Simulation summary

Formula & Space group & Theory & Result & experiment \\
\hline
ZrNiGa & P-62m & DFT-r2SCAN & density ρ 7.82 g cm⁻³; energy above the convex hull of competing phases -46 meV atom⁻¹; energy of cohesion 5.07 eV per atom; electronic density of states at the Fermi level N(E$_{F}$) 0.30 per eV per atom & - \\
MnCu$_{4}$In & P6$_{3}$mc, no. 186 & DFT-r2SCAN & density ρ 8.55 g cm⁻³; energy above the convex hull of competing phases -15 meV atom⁻¹; energy of cohesion 3.60 eV per atom; electronic density of states at the Fermi level N(E$_{F}$) 0.27 per eV per atom & - \\
ScMg$_{2}$ & P-3m1, no. 164 & DFT-PBE & density ρ 2.18 g cm⁻³; energy above the convex hull of competing phases 35 meV atom⁻¹; energy of cohesion 2.37 eV per atom; electronic density of states at the Fermi level N(E$_{F}$) 0.90 per eV per atom & - \\
orthorhombic germanium monosulfide & Pnma, no. 62 & vdW-DF3-opt2 & density ρ 4.20 g cm⁻³; energy above the convex hull of competing phases -87 meV atom⁻¹ & density 4.2 g/cm³ (orthorhombic, B16 type) \\
copper aluminum telluride (CuAlTe$_{2}$) & P-4m2, no. 115 & DFT-r2SCAN & density ρ 5.24 g cm⁻³; energy above the convex hull of competing phases 8 meV atom⁻¹; energy of cohesion 3.42 eV per atom & CuAlTe2 (chalcopyrite, I-42d): density 5.5 g/cm³ \\
LiAg$_{2}$I$_{3}$ & Imm2, no. 44 & r2SCAN+rVV10 & density ρ 4.97 g cm⁻³; energy above the convex hull of competing phases 17 meV atom⁻¹; energy of cohesion 2.67 eV per atom & - \\
Ba2CdAs2 & Cmc21 & DFT-r2SCAN & density ρ 5.42 g cm⁻³; energy above the convex hull of competing phases -70 meV atom⁻¹; energy of cohesion 3.34 eV per atom & - \\
Pt2CuZn & Fm-3m & DFT-r2SCAN & density ρ 15.73 g cm⁻³; energy of cohesion 4.60 eV per atom; electronic density of states at the Fermi level N(E$_{F}$) 0.157 per eV per atom & - \\
Th2GeS & P4/nmm & DFT-PBE & density ρ 9.13 g cm⁻³; energy of cohesion 6.14 eV per atom; electronic density of states at the Fermi level N(E$_{F}$) 0.65 per eV per atom & - \\
Rb2O2 & Immm & DFT-r2SCAN & density ρ 3.81 g cm⁻³; energy of cohesion 2.92 eV per atom & density 3.65 g/cm³ (273 K) \\
defect chalcopyrite HgAl$_{2}$Se$_{4}$ & - & r2SCAN+rVV10 & density ρ 5.30 g cm⁻³; energy above the convex hull of competing phases -33 meV atom⁻¹; energy of cohesion 3.53 eV per atom & HgAl2Se4 (spinel, Fd-3m): density 6.06 g/cm³ (metastable high-pressure phase, X-ray density) \\
PrZn3P3 & P63/mmc & DFT-r2SCAN & density ρ 5.04 g cm⁻³; energy above the convex hull of competing phases -19 meV atom⁻¹ & - \\
KBaCa$_{2}$Sb$_{2}$F & I4mm, no. 107 & DFT-r2SCAN & density ρ 4.00 g cm⁻³; energy above the convex hull of competing phases 7 meV atom⁻¹; energy of cohesion 3.66 eV per atom & - \\
BaHo2PdO5 & P4/mbm & DFT-r2SCAN & density ρ 8.85 g cm⁻³; energy above the convex hull of competing phases -4 meV atom⁻¹ & - \\
Ca4CdO5 & C2/m & DFT-r2SCAN & density ρ 4.31 g cm⁻³; energy above the convex hull of competing phases 0 meV atom⁻¹; energy of cohesion 5.20 eV per atom & - \\
SrLu11Ir12 & P4/mmm & DFT-r2SCAN & density ρ 15.83 g cm⁻³; energy above the convex hull of competing phases 36 meV atom⁻¹; energy of cohesion 6.54 eV per atom; electronic density of states at the Fermi level N(E$_{F}$) 0.33 per eV per atom & - \\
LaCu4Al8 & I4/mmm & DFT-r2SCAN & density ρ 5.02 g cm⁻³; energy above the convex hull of competing phases 10 meV atom⁻¹; energy of cohesion 4.04 eV per atom; electronic density of states at the Fermi level N(E$_{F}$) 0.24 per eV per atom & - \\
MgBeSi & P6$_{3}$/mmc, no. 194 & DFT-PBE & density ρ 2.18 g cm⁻³; energy above the convex hull of competing phases 91 meV atom⁻¹; energy of cohesion 3.25 eV per atom; electronic density of states at the Fermi level N(E$_{F}$) 0.16 per eV per atom & - \\
beta-zirconium nitride iodide & - & vdW-DF3-opt2 & density ρ 6.16 g cm⁻³; energy above the convex hull of competing phases -120 meV atom⁻¹ & ZrNI (FeOCl type, Pmmn): density 5.31 g/cm³ (X-ray density, X-ray powder diffraction) \\
Ru$_{2}$GaGe & Fm-3m, no. 225 & DFT-r2SCAN & density ρ 10.60 g cm⁻³; energy above the convex hull of competing phases 1 meV atom⁻¹; energy of cohesion 5.12 eV per atom; electronic density of states at the Fermi level N(E$_{F}$) 0.46 per eV per atom & - \\
perovskite-type LuRh$_{3}$B & - & DFT-PBE & density ρ 11.31 g cm⁻³; energy above the convex hull of competing phases -53 meV atom⁻¹; energy of cohesion 6.31 eV per atom; electronic density of states at the Fermi level N(E$_{F}$) 0.76 per eV per atom & - \\
ScAu$_{2}$Ga & Fm-3m, no. 225 & DFT-r2SCAN & density ρ 11.93 g cm⁻³; energy above the convex hull of competing phases 63 meV atom⁻¹; energy of cohesion 4.06 eV per atom; electronic density of states at the Fermi level N(E$_{F}$) 0.41 per eV per atom & - \\
La$_{2}$SbI$_{2}$ & P-3m1, no. 164 & vdW-DF3-opt2 & density ρ 5.63 g cm⁻³; energy above the convex hull of competing phases -22 meV atom⁻¹; electronic density of states at the Fermi level N(E$_{F}$) 0.40 per eV per atom & - \\
Sc$_{2}$Ni & P-62m, no. 189 & DFT-r2SCAN & density ρ 4.38 g cm⁻³; energy above the convex hull of competing phases 43 meV atom⁻¹; energy of cohesion 4.53 eV per atom; electronic density of states at the Fermi level N(E$_{F}$) 1.13 per eV per atom & - \\
ThNi$_{3}$Al$_{2}$ & Cmmm, no. 65 & r2SCAN+rVV10 & density ρ 8.38 g cm⁻³; energy above the convex hull of competing phases 30 meV atom⁻¹; energy of cohesion 5.34 eV per atom; electronic density of states at the Fermi level N(E$_{F}$) 0.77 per eV per atom & - \\
La$_{2}$Ni$_{3}$ & Cmce, no. 64 & DFT-r2SCAN & density ρ 7.95 g cm⁻³; energy above the convex hull of competing phases 3 meV atom⁻¹; energy of cohesion 4.63 eV per atom; electronic density of states at the Fermi level N(E$_{F}$) 0.84 per eV per atom & - \\
Fe2P-type Pt$_{2}$Ge & P-62m, no. 189 & DFT-r2SCAN & density ρ 16.55 g cm⁻³; energy above the convex hull of competing phases 68 meV atom⁻¹; energy of cohesion 5.44 eV per atom; electronic density of states at the Fermi level N(E$_{F}$) 0.19 per eV per atom & - \\
NaYTe$_{2}$ & R-3m, no. 166 & DFT-r2SCAN & density ρ 4.80 g cm⁻³; energy above the convex hull of competing phases -103 meV atom⁻¹; energy of cohesion 4.02 eV per atom & - \\
RbAcMo$_{2}$O$_{8}$ & I-4, no. 82 & DFT-r2SCAN & density ρ 5.42 g cm⁻³; energy above the convex hull of competing phases 8 meV atom⁻¹; energy of cohesion 5.81 eV per atom & - \\
chalcopyrite ZnSnP2 & I-42d & r2SCAN+rVV10 & density ρ 4.57 g cm⁻³; energy above the convex hull of competing phases -32 meV atom⁻¹; energy of cohesion 3.33 eV per atom & density 4.52 g/cm³ (chalcopyrite, 298 K, X-ray) \\
scandium thiophosphate (ScPS$_{4}$) & C2/m, no. 12 & r2SCAN+rVV10 & density ρ 2.50 g cm⁻³; energy above the convex hull of competing phases 14 meV atom⁻¹; energy of cohesion 4.42 eV per atom & - \\
polonium dioxide (PoO$_{2}$) & Fm-3m, no. 225 & DFT-r2SCAN & density ρ 9.87 g cm⁻³; energy above the convex hull of competing phases 73 meV atom⁻¹; energy of cohesion 3.63 eV per atom & density 8.96 g/cm³ \\